{"formula": "reaction Al(CH3CH(CH2)CH3)2(CH3)* → Al(CH3CH(CH2)CH3)(CH3)* + CH3CH(CH2)CH3* on Al-terminated Al3Ta(110)", "xc": "optB88-vdW//rev-vdW-DF2", "remark": "this method puts whole depositions too far uphill; a bond is so stretched that an adsorbate may be little more than its pieces", "reaction energy at infinite separation of the adsorbed species [eV]": 0.17}
{"formula": "interstitial H atom beneath the Pd(100) surface", "case": "1.6 H/nm², most stable site at a depth of 2.15–4.3 Å", "xc": "rev-vdW-DF2", "lowest of the three H normal-mode frequencies in a rigid host [1/cm]": 313, "ν_mid(H) (middle of 3 modes, fixed host) [1/cm]": 331, "frozen-host frequency of the hardest of the three vibrational modes of the hydrogen atom [1/cm]": 334}